DFT results

Within DD-PBE0 on HSE06 geometries, Li on Ga's site next to Si on Ga's site in wurtzite GaN (P63mc) (charge +1, spin 1, about C1 symmetry, nucleus: Ga with 4 N at 1.92 to 1.95 Å, 1.95 Å from the atom with the most spin) is found to have a quadrupole coupling eQVzz/h of ⁶⁹Ga of 12.9 MHz and a net spin on the atom (in its Voronoi cell) of -0.006 electrons.
Within PBEsol on HSE06 geometries, the Li–Zn complex (Li_i–Zn_Ga) in β-Ga2O3 (charge +2, spin 1, on the Ga site with 4 O at a mean 1.84 Å, about Cs symmetry, nucleus: Ga with 6 O at 1.92 to 2.06 Å, 2.02 Å from the atom with the most spin, mean of 2 alike) is found to have a quadrupole coupling eQVzz/h of ⁶⁹Ga of 12.0 MHz and a net spin on the atom (in its Voronoi cell) of -0.005 electrons.